Calculated properties

## L12 AuCu3 (Pm-3m)
LDA results
density of states within about 0.2 eV of the Fermi level: 0.279 states/eV per atom
mean Fermi velocity: 8.582 10⁵ m/s

## Ti₂CoCu (P4/mmm), +1% biaxial (100) strain at constant perpendicular cell length
EAM (force field) results
energy relative to the unstrained cell: 2.159 meV/atom
mean in-plane stress, positive in tension: 2.336 GPa

## Mg3SiGe2N6 (P31m), P31m order with 33% unlike pairs
PET-OMat-S (machine-learned potential) results
energy relative to the P31m order with 67% unlike pairs: 8.504 meV/atom

## PbGeO₃ (lead metagermanate) (Cmcm)
MACE-MPA-0+D3(BJ) (machine-learned potential) results
shear modulus (Hill average): 60.32 GPa
Young's modulus (Hill average): 153.7 GPa
Poisson's ratio (Hill average): 0.274

## ordered Sn₀.₅Ge₀.₅S₀.₅Se₁.₅ (Pm)
HSEsol results
remark: doubtful: the step to a band edge, which was taken from another method's bands, may not hold here
computed band gap: 0.49 eV

## zinc blende Si₀.₅Sn₀.₅, -1% [111] uniaxial strain
rSCAN results
mean electron effective mass: 0.14 m_e

## MgSnO₂ (P3m1)
PBEsol results
density: 4.833 g/cm³
mean distance to the nearest neighbour: 2.067 Å
lattice constant a: 3.326 Å
lattice constant c: 25.10 Å
mean distance from the Sn site to its 4 nearest neighbours: 2.346 Å

## ordered In₀.₅Ga₀.₂₅Al₀.₂₅Sb (R3m)
LDA results
shear modulus (Hill average): 25.97 GPa
Young's modulus (Hill average): 66.46 GPa
elastic constant C11: 87.92 GPa
elastic constant C12: 33.79 GPa
elastic constant C13: 28.04 GPa
elastic constant C33: 96.77 GPa